Calculated properties

Q: What does PET-OMat-S (machine-learned potential) give for Pb<sub>4</sub>SrSe<sub>2</sub>S<sub>3</sub> (No. 71)?
A: The E<sub>form</sub> is -0.86 eV/atom.

Q: What does DFT (PBEsol) give for intermetallic NdCuGa<sub>3</sub> (No. 107)?
A: The E<sub>form</sub> is -0.53 eV/atom.

Q: What does optB88-vdW give for intermetallic Y<sub>6</sub>GaSn<sub>2</sub> (No. 189) (remark: doubtful: it includes the strain energy of another functional's geometry)?
A: The E<sub>form</sub> is -0.57 eV/atom.

Task: estimate the DFT-LDA result for MoWSSe<sub>3</sub> (No. 26) (remark: doubtful: it includes the strain energy of another functional's geometry).
Answer: E<sub>form</sub> -0.73 eV/atom

Q: What does r2SCAN meta-GGA give for Au2InAlTe4 (I-42m)?
A: The E<sub>form</sub> is -0.31 eV/atom.

Q: What does HSE06 hybrid DFT give for WMo<sub>5</sub>Ge<sub>6</sub>Si<sub>6</sub> (No. 38) (remark: doubtful: it includes the strain energy of another functional's geometry)?
A: The E<sub>form</sub> is -0.31 eV/atom.

Task: estimate the r²SCAN+rVV10 result for MnPd10 (C2/m) (remark: doubtful: it includes the strain energy of another functional's geometry).
Answer: E<sub>form</sub> -0.15 eV/atom

Q: What does DFT (PBEsol) give for Mn<sub>3</sub>Fe<sub>2</sub>Co<sub>6</sub>Ge (manganese iron cobalt germanide) (No. 44)?
A: The E<sub>form</sub> is -0.07 eV/atom.